DFT results

Sn at the hcp Ru Σ13 (31-40)[0001] symmetric tilt boundary, solute swapped for a Ru atom 0.6 Å from the plane of the boundary, one per 0.83 nm² of boundary area | r2SCAN (remark: this method missed its lab check) | energy of the segregated solute minus that of the solute on a substitutional site in bulk Ru -0.63 eV